Formula & System & Method & Remark & Emission FWHM at 300 K for hole capture in charge state +1 [eV] \\
\hline
brannerite-type CdV2O6 & Va_{O} defect, atomic position 4i: 0.33, 0, 0.87 & r²SCAN with HSE06 band edges & further charges may be stable & 0.49 \\